- Sr2Ga3 (Cmcm), neutral Sr vacancy (7-fold site), 50-atom cell: r²SCAN+SOC near-Fermi-level density of states (DOS, window half-width ≈ 0.4 eV) 0.561 states/eV per atom
- Mg<sub>3</sub>Y<sub>3</sub>RhPd<sub>2</sub> (P31m, no. 157), V<sub>Pd</sub><sup>×</sup>, 27-atom supercell: HISS near-Fermi-level density of states (DOS, window half-width ≈ 0.4 eV) 0.576 states/eV per atom